At the WC level, ordered Mo₀.₅W₀.₅PO₄F (P1̄) (remark: doubtful: it includes the strain energy of another functional's geometry) shows an alloy formation enthalpy from the C2/c parent compounds WPO<sub>4</sub>F and MoPO<sub>4</sub>F of -22.12 meV atom⁻¹.